First-principles data

[DFT (r2SCAN)] PtRhCu6 (space group #123): calculated band gap = 0.00 eV
[hybrid DFT (HSE06)] Mn2FePb (space group #216) (remark: not the ground state): volume = 18.7 Å³/atom